DFT results

According to PBE, Rb2ScAgCl6 (space group No. 123) ([110] axis strained uniaxially by +2%) has a calculated bandgap energy of 1.76 eV.
According to rev-vdW-DF2, WMo3SeTe7 (space group P3m1) (+0.75% biaxial strain in the (0001) plane) has a calculated bandgap energy of 0.33 eV.
At the PBEsol level, Ti2Co2NiSi4 (space group P3m1) (-0.75% biaxial strain in the (11-20) plane) shows a calculated bandgap energy of 0.00 eV.
According to PBEsol, a two-dimensional (2D) nanosheet of LuTaS2Se2 (+0.5% equibiaxial in-plane strain) has a calculated bandgap energy of 0.00 eV.
At the SCAN level, ZnCdAl (space group No. 99) ([110] axis strained uniaxially by -3%) shows a calculated bandgap energy of 0.00 eV.
According to B3LYP, Rb3PBr6 (space group Fm-3m) has a calculated bandgap energy of 3.74 eV.
At the r²SCAN level, Al2GaNSb2 (space group No. 156) shows a calculated bandgap energy of 0.00 eV.
According to PBE, In2AlP2Sb (space group Imm2) has a calculated bandgap energy of 0.17 eV.
According to PBEsol, HfNb3O8 (space group No. 21) has a calculated bandgap energy of 0.00 eV.
According to PW91, ordered Ga0.5Al0.5N (space group No. 156) ([1-100] axis strained uniaxially by +1.5%) has a calculated bandgap energy of 2.82 eV.
At the LDA+SOC level, zinc-blende SnC (space group No. 216) shows a calculated bandgap energy of 0.94 eV.
According to GLLB-SC, HfZrO4 (space group Pc) (-2.4% biaxial strain in the (001) plane, other dimensions held) has a calculated bandgap energy of 7.29 eV.